First-principles data

## ordered In0.2Ga0.8N [I-4, No. 82], C incorporated on the N sublattice (next to 4 Ga), 1 in 15
DFT (r2SCAN) results
substitution energy: 3.57 eV

## Sr2TiSnO6 [C2/m], neutral Sr vacancy, 30-atom cell
DFT (r2SCAN) results
largest spin moment on one atom: 0.177 μB

## LuAuSn, (110) slab, about 7 Å thick, with Zn for the outermost Au
DFT (PBE) results
remark: doubtful: the gap is so narrow that the bands may be crossed or inverted
calculated smallest direct gap: 0.204 eV

## La3AgSiS7 [P63, No. 173], P incorporated on the S sublattice (site 1 of 3), 7.14% P
HSEsol results
calculated widest gap near the Fermi level: 1.889 eV
calculated gap between filled and empty levels: 0.000 eV
net spin moment of the cell: 1 μB
largest spin moment on one atom: 0.318 μB

## zinc-blende aluminium phosphide(110), 7.7 Å film
PBEsol+D3(BJ) results
remark: doubtful: it includes the strain energy of another functional's geometry
surface energy: 1.27 J/m²

## Li2Sb2SeS3 [P1]
DFT (PBEsol) results
density: 4.357 g/cm³
mean distance to the nearest neighbour: 2.597 Å
lattice constant a: 5.423 Å
lattice constant b: 5.506 Å
lattice constant c: 6.720 Å
mean distance from S to its 6 nearest neighbours: 2.736 Å

## CuAu-ordered Al0.5Ga0.5As
hybrid DFT (HSE06) results
remark: doubtful: it includes the strain energy of another functional's geometry
energy of mixing from GaAs and AlAs in the F-43m structure: 2.649 meV/atom

## Heusler VFe2Al, Zn incorporated on the Fe sublattice, 1 in 16
DFT (PBEsol) results
substitution energy: 1.40 eV

## PbMg5Te2Se4 [Cm, No. 8]
DFT (r2SCAN) results
mean electron mass: 0.52 electron masses

## ordered Sn0.2Si0.3Ge0.5 [Cm, No. 8], Sb incorporated on the Ge sublattice (site 2 of 5), 1 in 15
DFT-LDA results
calculated gap between filled and empty levels: 0.000 eV

## aluminum arsenide (AlAs), (110) slab, about 14 Å thick, with P for the outermost As
DFT (PBE) results
electron affinity: 4.57 eV

## TiMo3C2N2 [P-3m1], (11-20) surface, 7.1 Å film
DFT (r2SCAN) results
work function: 3.88 eV

## Co2PtAl(100) [I4/mmm, No. 139], 5.5 Å film
DFT (PBEsol) results
density of states within about 0.2 eV of the Fermi level: 1.392 states/eV per atom
spin polarisation near the Fermi level: -70.57 %
largest spin moment on one atom: 1.452 μB

## PbZnO2 [P4mm, No. 99], 2D sheet, 2 layers
rVV10 results
remark: doubtful
ionization potential: 4.54 eV

## HfSSe [P3m1, No. 156], Br incorporated on the S sublattice, 1 in 9
PBE+D3(BJ) results
lattice constant a: 3.652 Å
lattice constant c: 5.998 Å
mean distance from the doped site to its 3 nearest neighbours: 2.784 Å
change in volume per atom: 0.963 %

## cadmium germanium phosphide (CdGeP2) [R3m, No. 160]
DFT (PBEsol) results
density of states within about 0.4 eV of the Fermi level: 0.270 states/eV per atom

## potassium hexafluoroplatinate(IV) (K2PtF6) [P-3, No. 147], neutral K vacancy, 27-atom cell, from the pure elements
DFT (r2SCAN) results
remark: doubtful: it includes the strain energy of another functional's geometry
defect formation energy: 6.24 eV

## CsOs2O6 [I41/amd, No. 141]
DFT (PBE) results
density of states within about 0.4 eV of the Fermi level: 0.589 states/eV per atom

## TiGeSi [C2/c], (001) surface, 10.7 Å film
DFT-LDA results
surface energy: 2.02 J/m²

## Al2SiO5 [Cmcm]
MACE-MPA-0 (machine-learned potential) results
energy of formation: -3.00 eV per atom
experiment: Al2SiO5 (sillimanite, Pnma): formation enthalpy = -2587.8 kJ/mol (298 K)

## InGaAs2 [P3m1], Sn substituting for In (site 1 of 2), 1 in 8
r2SCAN+rVV10 results
calculated gap between filled and empty levels: 0.000 eV

## HfZrGe2O8 [I-4m2, No. 119], Al incorporated on the Ge sublattice (site 1 of 2), 1 in 6
DFT (PBEsol) results
lattice constant a: 6.668 Å
lattice constant c: 6.264 Å
mean distance from the doped site to its 4 nearest neighbours: 1.749 Å
change in volume per atom: -0.097 %

## ZrWN2 [P-6m2, No. 187], neutral N vacancy (next to 2 W and 3 Zr), 32-atom cell
DFT (PBE) results
density of states within about 0.4 eV of the Fermi level: 0.370 states/eV per atom

## WAl5 [P6322], (10-10) surface, 12.6 Å film
DFT (PBE) results
work function: 4.13 eV

## ordered Sc0.5In0.5N(110) [P4/mmm, No. 123], 9.1 Å film
DFT-LDA results
calculated smallest direct gap: 0.584 eV

## NiAs-type PtSn [P63/mmc], neutral Sn-on-Pt antisite, 32-atom cell, Sn-rich
MS2 results
remark: doubtful: it includes the strain energy of another functional's geometry
defect formation energy: 0.35 eV

## rock-salt hafnium mononitride
DFT-LDA results
density of states within about 0.4 eV of the Fermi level: 0.289 states/eV per atom

## RbKBrI [P4/mmm, No. 123]
DFT (PBE) results
lattice constant a: 4.995 Å
lattice constant c: 7.186 Å

## ordered CoGe0.5Si0.5(001) [P21, No. 4], 17.8 Å film
DFT (PBE) results
work function: 4.35 eV

## ordered In0.5Ga0.5N(010) [Cm, No. 8], 8.4 Å film
DFT (PBEsol) results
electron affinity: 4.75 eV

## Mg6SnZnO8 [C2/m, No. 12]
DFT (PBE) results
mean electronic relative permittivity: 4.545
long-wavelength refractive index (mean over directions): 2.132

## Sc2InN3 [Immm, No. 71], O incorporated on the N sublattice (site 1 of 2), 1 in 15
MACE-MPA-0 (machine-learned potential) results
substitution energy: -3.12 eV